Simulation summary

Formula	Symmetry	Case	Functional	Remark	Result
iron gold fluoride (FeAuF₆)	R3̄	+1.6% isotropic strain within the (101̄0) plane	HSE06	-	maximum spin magnetic moment on a single atom 4.188 μB; energy relative to the unstrained structure 1.459 meV per atom; average in-plane normal stress (+ tensile, − compressive) 1.042 GPa
V-Sn compound VSn₃	I4/mmm	-	PBEsol	doubtful: differences from other cells or methods may come from unequal k-meshes, smearings or other settings	maximum spin magnetic moment on a single atom 2.692 μB
Sr₂Mn₂OTe₂F₂	I4/mmm	uniaxial [110] strain of -0.5%	LDA+U	-	maximum spin magnetic moment on a single atom 4.477 μB
lead zinc copper oxide (Pb₄ZnCuO₆)	C2/m	using the Ba₄ZnCuO₆ cell parameters	r2SCAN	-	maximum spin magnetic moment on a single atom 0.564 μB
manganese platinum oxide (MnPtO₄)	P1̄	-	HSE06	-	maximum spin magnetic moment on a single atom 2.858 μB
Gd₂CN₂O₂	P3̄m1	-	MS0	-	maximum spin magnetic moment on a single atom 6.825 μB
Mn2CoAl	F-43m	-1% uniaxial strain along [001]	WC	-	maximum spin magnetic moment on a single atom 3.337 μB
CdNiC2O6	R-3	-2% biaxial strain in the (0001) plane	r2SCAN+rVV10	-	maximum spin magnetic moment on a single atom 1.702 μB; energy relative to the unstrained structure 6.273 meV per atom; average in-plane normal stress (+ tensile, − compressive) -5.031 GPa